First-principles data

Crystal & System & Method & Remark & ΔE$_{FS}$ vs. DB⁰ + HF(g) [eV] \\
\hline
threefold-coordinated Si atom with one dangling bond and three O neighbours, near the interface between SiO$_2$ and Si(001) & 3.1 Å into the amorphous SiO2 from interface 1, total charge 0, reaction: Si• + HF → Si-F + H & LC-ωPBE & one path at one site in one model; the products have a lower arrangement; not checked against measurements & -1.11 \\